Computed values

Calculations on a Ga atom (bonded to 4 O at 1.83 to 1.86 Å) (the 2nd highest in coupling of 3 such) in amorphous mixed oxide of indium, gallium and zinc in the atomic proportions 2:3:1 (defect-free, quenched sample 7) with HSE06 on r2SCAN geometries (remark: such values missed their lab check; a learned potential made the glass) yield a ⁷¹Ga quadrupole coupling C_Q (eQV_zz/h) of 12.3 MHz. Calculations on a Ga atom (neighbours O at 1.83, 1.84, 1.84 and 1.92 Å; nearest metal Ga at 2.81 Å; 3.63 Å from the defect) at interstitial H (charge +1; as a hydroxyl; nearest metals Ga at 2.3 Å, Ga at 2.4 Å, Ga at 2.7 Å, Ga at 2.9 Å and Ga at 3.0 Å) in amorphous Ga-Zn mixed oxide with a molar Ga-to-Zn ratio of 5:1 with LAK on r2SCAN geometries (remark: such values missed their lab check; a learned potential made the glass) yield a ⁷¹Ga quadrupole coupling C_Q (eQV_zz/h) of 21.6 MHz and an EFG asymmetry parameter η of 0.10.